amorphous InGaZnO4, In atom (with a share of the trapped electrons; neighbours O at 2.11, 2.12, 2.19 and 2.36 Å; nearest metal In at 3.07 Å; 1.75 Å from the defect) at an O vacancy (charge 0; the missing O was bonded to 3 In and 1 Ga; nearest metals In at 1.8 Å, In at 2.0 Å, In at 2.2 Å, Ga at 2.4 Å and Ga at 3.3 Å) / LAK on r2SCAN geometries (remark: such values missed their lab check, which had only other elements; a learned potential made the glass) / nuclear quadrupole interaction constant C_Q(¹¹⁵In) -135 MHz / electric-field-gradient (EFG) asymmetry η 0.41